Calculated properties

## sellaite (MgF2), Al incorporated on the Mg sublattice
DD-RSH-CAM results
remark: a lower state may be missing; the host's gap may be too wide; this method missed its lab check
(+/-) CTL above the VBM: 12.66 eV
(+/-) CTL below the CBM: 1.54 eV

## clean Pt(111), reaction Ru(tmm)(CO)3 → Ru(tmm)(CO)2* + CO* (Ru(tmm)(CO)3 = tricarbonyl(trimethylenemethane)ruthenium) at a full inhibitor layer of trimethoxy(propyl)silane (bound by Si(nPr)(OMe)3 → SiC6H15O3* + ½ H2; 1.8 per nm²), surface cell area 1.67 nm², p = 10 Pa
transition-state theory on optB88-vdW//r2SCAN+rVV10 results
remark: not checked against measurements; from a constrained structure, not a true saddle; the inhibitors move aside, over an unknown barrier; the product can fall back, so it assumes a further step that takes 1 s; the top may be a constrained point on the way into the layer; with estimated vibrations
log10 of the net turnover frequency in s⁻¹ at 150 °C, neglecting competing reactions: -7.6
log10 of the net turnover frequency in s⁻¹ at 250 °C, neglecting competing reactions: -8.7
log10 of the net turnover frequency in s⁻¹ at 350 °C, neglecting competing reactions: -9.5